Computed values

Crystal, Symmetry, Theory, Result
BaLaAlSiO6, F-43m, r²SCAN, shear modulus 135 GPa; Young's modulus 334 GPa
FeCo3Si8, "Pm-3m, no. 221", r²SCAN, formation energy -0.32 eV/atom